* ruthenium adsorption system on bcc molybdenum (110) with one adsorbed atom per cell, surface unit cell of area 112 Å²: LAK + Boltzmann transport (remark: the same calculation in r2SCAN missed its lab check) 1 − p, with p the Fuchs specularity parameter (0 for specular reflection) 0.395, (ρ_film − ρ_0)·t/2 for a thick film with two identical surfaces, averaged over current directions 4.30 μΩ cm nm, (ρ − ρ_bulk)·d per surface of a thick film, current parallel to [001] 5.11 μΩ cm nm, (ρ − ρ_bulk)·d per surface of a thick film, current parallel to [1-10] 3.49 μΩ cm nm, cross section for diffuse scattering per defect 33.9 Å², defect-induced increase in the resistivity-thickness product, scaled to a defect density of 1 nm⁻² 3.69 μΩ cm nm
* fcc iridium (221) with a clean, smooth surface, (1×1) surface cell: r2SCAN + Boltzmann transport (remark: this method missed its lab check) 1 − p, with p the Fuchs specularity parameter (0 for specular reflection) 0.735, (ρ_film − ρ_0)·t/2 for a thick film with two identical surfaces, averaged over current directions 4.73 μΩ cm nm, (ρ − ρ_bulk)·d per surface of a thick film, current parallel to [1-10] 3.53 μΩ cm nm, (ρ − ρ_bulk)·d per surface of a thick film, current parallel to [11-4] 5.93 μΩ cm nm, fraction of drift momentum lost in electron scattering, 1 - p, before relaxation (0 if specular) 0.712, resistivity size-effect coefficient per surface, Δρ × t, thick-film limit, diffuse limit (p = 0) 6.44 μΩ cm nm
* thin melt-and-quench TiN overlayer on the (111) surface of bcc Mo, layer atom density 44 per nm², sample mean (N = 2), simulation cell area 155 Å²: PBEsol + Boltzmann transport (remark: the same calculation in r2SCAN missed its lab check; a learned potential made the layer; so thin a layer can crystallize, which makes the result depend on the cell; a lower electronic state was found but not used) 1 − p, with p the Fuchs specularity parameter (0 for specular reflection) 0.787, dρ/d(1/t) per surface in the thick-film limit 8.85 μΩ cm nm
* bcc W(110) with one adsorbed F atom per cell, 114 Å² surface cell: LAK + Boltzmann transport (remark: the same calculation in r2SCAN missed its lab check) 1 − p, with p the Fuchs specularity parameter (0 for specular reflection) 0.260, (ρ_film − ρ_0)·t/2 for a thick film with two identical surfaces, averaged over current directions 4.24 μΩ cm nm, (ρ − ρ_bulk)·d per surface of a thick film, current parallel to [001] 5.78 μΩ cm nm, (ρ − ρ_bulk)·d per surface of a thick film, current parallel to [1-10] 2.68 μΩ cm nm, cross section for diffuse scattering per defect 26.3 Å², defect-induced increase in the resistivity-thickness product, scaled to a defect density of 1 nm⁻² 4.29 μΩ cm nm
* Si-terminated fluorite NiSi2(111) under a thin melt-quenched SiO2 layer, overlayer: 40 atoms/nm², samples averaged: 2, as-cut height of top layer over next (Ni) layer: 0.78 Å, surface cell: 151 Å²: r2SCAN + Boltzmann transport (remark: this method missed its lab check on pure metals; a learned potential made the layer) 1 − p, with p the Fuchs specularity parameter (0 for specular reflection) 0.707, dρ/d(1/t) per surface in the thick-film limit 21.44 μΩ cm nm
* fcc Cu(111) under a monolayer of hexagonal BN, surface unit cell of area 89 Å²: r2SCAN + Boltzmann transport (remark: this method missed its lab check; the layer has no moiré or disorder to scatter from) 1 − p, with p the Fuchs specularity parameter (0 for specular reflection) 0.199, dρ/d(1/t) per surface in the thick-film limit 2.32 μΩ cm nm
* D022 Al3Hf(112) with one adsorbed O atom per cell, surface unit cell of area 116 Å²: LAK + Boltzmann transport (remark: the same calculation in r2SCAN missed its lab check on pure metals) 1 − p, with p the Fuchs specularity parameter (0 for specular reflection) 0.810, (ρ_film − ρ_0)·t/2 for a thick film with two identical surfaces, averaged over current directions 21.43 μΩ cm nm, (ρ − ρ_bulk)·d per surface of a thick film, current parallel to [11-1] 24.22 μΩ cm nm, (ρ − ρ_bulk)·d per surface of a thick film, current parallel to [1-10] 18.62 μΩ cm nm, cross section for diffuse scattering per defect 10.8 Å², defect-induced increase in the resistivity-thickness product, scaled to a defect density of 1 nm⁻² 2.85 μΩ cm nm
* Al-terminated L12 Al3Sc(110) with a flat, clean surface, (1×1) surface cell: PBEsol + Boltzmann transport (remark: the same calculation in r2SCAN missed its lab check on pure metals) 1 − p, with p the Fuchs specularity parameter (0 for specular reflection) 0.140, (ρ_film − ρ_0)·t/2 for a thick film with two identical surfaces, averaged over current directions 3.44 μΩ cm nm, (ρ − ρ_bulk)·d per surface of a thick film, current parallel to [001] 4.03 μΩ cm nm, (ρ − ρ_bulk)·d per surface of a thick film, current parallel to [1-10] 2.86 μΩ cm nm, fraction of drift momentum lost in electron scattering, 1 - p, before relaxation (0 if specular) 0.166, resistivity size-effect coefficient per surface, Δρ × t, thick-film limit, diffuse limit (p = 0) 24.67 μΩ cm nm
* hcp Ru(0001) with 7.9 H atoms per nm², deposited at random and annealed, mean of 2 samples, 101 Å² surface cell: PBEsol + Boltzmann transport (remark: the same calculation in r2SCAN missed its lab check) 1 − p, with p the Fuchs specularity parameter (0 for specular reflection) 0.264, dρ/d(1/t) per surface in the thick-film limit 1.90 μΩ cm nm
* NiSi(010) (MnP structure type) with a single Al atom adsorbed per surface supercell, surface unit cell of area 114 Å²: PBEsol + Boltzmann transport (remark: the same calculation in r2SCAN missed its lab check on pure metals) 1 − p, with p the Fuchs specularity parameter (0 for specular reflection) 0.731, (ρ_film − ρ_0)·t/2 for a thick film with two identical surfaces, averaged over current directions 15.90 μΩ cm nm, (ρ − ρ_bulk)·d per surface of a thick film, current parallel to [100] 12.41 μΩ cm nm, (ρ − ρ_bulk)·d per surface of a thick film, current parallel to [001] 19.39 μΩ cm nm, cross section for diffuse scattering per defect 38.5 Å², defect-induced increase in the resistivity-thickness product, scaled to a defect density of 1 nm⁻² 8.36 μΩ cm nm
* Ni-terminated δ-Ni2Si(100) with a flat, clean surface, termination with the outermost layer 0.19 Å above the (Si) layer beneath it, primitive surface unit cell: LAK + Boltzmann transport (remark: the same calculation in r2SCAN missed its lab check on pure metals) 1 − p, with p the Fuchs specularity parameter (0 for specular reflection) 0.531, (ρ_film − ρ_0)·t/2 for a thick film with two identical surfaces, averaged over current directions 11.71 μΩ cm nm, (ρ − ρ_bulk)·d per surface of a thick film, current parallel to [010] 10.66 μΩ cm nm, (ρ − ρ_bulk)·d per surface of a thick film, current parallel to [001] 12.76 μΩ cm nm, fraction of drift momentum lost in electron scattering, 1 - p, before relaxation (0 if specular) 0.501, resistivity size-effect coefficient per surface, Δρ × t, thick-film limit, diffuse limit (p = 0) 22.04 μΩ cm nm
* Pd/Si-terminated Fe2P-type Pd2Si(0001) roughened by a half-monolayer strip of its own atoms between two straight steps, cut with its top layer 1.75 Å above the next (Pd/Si) layer, termination variant 1, steps about 11.2 Å apart, 145 Å² surface cell: LAK + Boltzmann transport (remark: the same calculation in r2SCAN missed its lab check on pure metals) 1 − p, with p the Fuchs specularity parameter (0 for specular reflection) 0.576, (ρ_film − ρ_0)·t/2 for a thick film with two identical surfaces, averaged over current directions 27.72 μΩ cm nm, single-surface contribution to Δρ·d in a thick film with [11-20] current parallel to the steps 18.45 μΩ cm nm, (ρ − ρ_bulk)·t per surface of a thick film (current along [1-100], ⊥ steps) 36.81 μΩ cm nm
* Os2Al3-type Ru2Al3(110) capped with a thin melt-quenched SiO2 layer, layer atom density 39 per nm², sample mean (N = 2), simulation cell area 155 Å²: LAK + Boltzmann transport (remark: the same calculation in r2SCAN missed its lab check on pure metals; a learned potential made the layer) 1 − p, with p the Fuchs specularity parameter (0 for specular reflection) 0.828, (ρ_film − ρ_0)·t/2 for a thick film with two identical surfaces, averaged over current directions 42.46 μΩ cm nm, (ρ − ρ_bulk)·d per surface of a thick film, current parallel to [1-10] 27.12 μΩ cm nm, (ρ − ρ_bulk)·d per surface of a thick film, current parallel to [001] 57.81 μΩ cm nm
* C54 TiSi2(001) under a thin melt-quenched Si3N4 layer, layer of 49 atoms per nm², mean of 2 samples, 157 Å² surface cell, with a the shortest axis and c the longest: PBEsol + Boltzmann transport (remark: the same calculation in r2SCAN missed its lab check on pure metals; a learned potential made the layer; the bare face reconstructs in this cell) 1 − p, with p the Fuchs specularity parameter (0 for specular reflection) 0.805, (ρ_film − ρ_0)·t/2 for a thick film with two identical surfaces, averaged over current directions 13.27 μΩ cm nm, (ρ − ρ_bulk)·d per surface of a thick film, current parallel to [100] 14.81 μΩ cm nm, (ρ − ρ_bulk)·d per surface of a thick film, current parallel to [010] 11.73 μΩ cm nm
* hcp ruthenium (10-10) surface beneath a thin melt-quenched layer of Al2O3, overlayer of 49 atoms/nm², averaged over 2 samples, substrate cut with a first interlayer spacing of 0.78 Å, surface cell area 92 Å²: r2SCAN + Boltzmann transport (remark: this method missed its lab check; a learned potential made the layer) 1 − p, with p the Fuchs specularity parameter (0 for specular reflection) 0.809, (ρ_film − ρ_0)·t/2 for a thick film with two identical surfaces, averaged over current directions 5.47 μΩ cm nm, (ρ − ρ_bulk)·d per surface of a thick film, current parallel to [1-210] 7.11 μΩ cm nm, (ρ − ρ_bulk)·d per surface of a thick film, current parallel to [0001] 3.82 μΩ cm nm
* Ru-adsorbed NiAl(100) (CsCl prototype, Al-terminated, one adsorbate atom per supercell), surface unit cell of area 131 Å²: PBEsol + Boltzmann transport (remark: the same calculation in r2SCAN missed its lab check on pure metals) 1 − p, with p the Fuchs specularity parameter (0 for specular reflection) 0.273, dρ/d(1/t) per surface in the thick-film limit 3.12 μΩ cm nm, cross section for diffuse scattering per defect 32.7 Å², defect-induced increase in the resistivity-thickness product, scaled to a defect density of 1 nm⁻² 3.75 μΩ cm nm